DFT results

Compound  Space group  Functional  Lattice constant a [Å]  Lattice constant b [Å]  Lattice constant c [Å]
Zn7S5Te2  P1  r2SCAN meta-GGA  3.966  8.792  9.700